Calculated properties

We ran r2SCAN+rVV10 on Bi4Te4SeS (P2/m) and found that its formation energy per atom is -0.35 eV per atom.